Relaxed structures from a DFT study of the aqueous cleavage of the Si-N bond of Si(CH3)3-NHSiH3 (a cluster model of SiCN) by H2PO4⁻; 3 further explicit waters

They can include metastable forms and fragments. Learned potentials proposed many of the starting structures.

The reactants' complex (3 C, 21 H, 1 N, 7 O, 1 P and 2 Si atoms, charge -1, singlet), relaxed in B3LYP-D4 in a continuum of water:
35
pbc="F F F"
C -0.848 -2.184 0.601
Si -1.663 -0.846 -0.409
C -0.843 -0.654 -2.077
C -3.482 -1.213 -0.646
N -1.456 0.67 0.481
Si -2.406 2.104 0.237
O 3.458 1.896 0.605
P 2.17 1.279 1.083
O 1.096 1.554 -0.073
O 2.293 -0.318 1.155
O 1.644 1.715 2.423
O 3.066 -1.371 -1.169
O -0.546 0.43 3.364
O 4.397 0.942 -1.726
H 0.217 -1.961 0.769
H -0.919 -3.154 0.081
H -1.335 -2.289 1.585
H -1.267 0.199 -2.631
H -0.99 -1.561 -2.687
H 0.24 -0.484 -1.968
H -3.617 -2.157 -1.199
H -3.984 -0.415 -1.219
H -3.997 -1.308 0.325
H -1.261 0.508 1.482
H -2.523 2.344 -1.222
H -1.731 3.261 0.877
H -3.78 2.009 0.8
H 0.17 1.207 0.126
H 2.561 -0.745 0.289
H 2.312 -1.452 -1.773
H 3.577 -0.585 -1.494
H -0.292 -0.497 3.48
H 0.281 0.88 3.046
H 5.359 0.854 -1.653
H 4.103 1.344 -0.862

The products' complex (3 C, 21 H, 1 N, 7 O, 1 P and 2 Si atoms, charge -1, singlet), relaxed in B3LYP-D4 in a continuum of water:
35
pbc="F F F"
C 2.199 -0.04 1.821
Si 1.668 0.783 0.238
C 2.945 0.568 -1.101
C 1.266 2.581 0.493
N -2.483 -0.611 2.283
Si -2.124 1.082 2.534
O -1.583 -1.323 -1.266
P -0.291 -1.417 -0.487
O 0.221 0.078 -0.278
O -0.566 -1.962 0.982
O 0.8 -2.266 -1.08
O -4.065 -0.865 -0.303
O 1.561 -1.633 -3.598
O -1.081 -0.627 -3.905
H 1.422 0.054 2.596
H 2.405 -1.111 1.666
H 3.12 0.433 2.201
H 2.58 0.969 -2.061
H 3.867 1.112 -0.833
H 3.203 -0.492 -1.244
H 2.175 3.133 0.786
H 0.877 3.033 -0.434
H 0.514 2.718 1.285
H -2.672 -1.15 3.131
H -0.814 1.191 3.216
H -3.14 1.787 3.36
H -2.065 1.719 1.2
H -3.247 -0.773 1.613
H -1.282 -1.441 1.497
H -3.149 -1.006 -0.657
H -4.298 0.036 -0.571
H 1.325 -1.872 -2.662
H 2.205 -0.915 -3.509
H -0.146 -0.923 -3.933
H -1.347 -0.846 -2.981
